crystal; system; method; remark; result
B/Rh(100) adlayer system with atomic B; 1.16 nm² cell; r2SCAN+rVV10//rev-vdW-DF2; "the surface itself rearranges; may be far too high, as forms that rebuild the surface were set aside"; mean formation energy per adsorbate at 23.2 per nm², against BH3(g) and H2(g) -1.60 eV
an adlayer of Cp on Al/Cu-terminated θ-CuAl2(101); 1.88 nm² cell; rev-vdW-DF2; not checked against measurements; "mean formation energy per adsorbate at 4.8 per nm², against CH4(g) and H2(g) 5.78 eV; mean formation energy per adsorbate at 5.3 per nm², against CH4(g) and H2(g) 6.00 eV"
adlayer of iPr-amd on Al-terminated NiAl(100); 1.49 nm² cell, iPr-amd: N,N'-diisopropylacetamidinate; RPBE//rev-vdW-DF2; not checked against measurements; "ΔEf per adsorbate at θ = 0.7 nm⁻² (ref. CH4(g), NH3(g), H2(g)) 7.10 eV; ΔEf per adsorbate at θ = 1.3 nm⁻² (ref. CH4(g), NH3(g), H2(g)) 7.29 eV; ΔEf per adsorbate at θ = 2.0 nm⁻² (ref. CH4(g), NH3(g), H2(g)) 8.04 eV"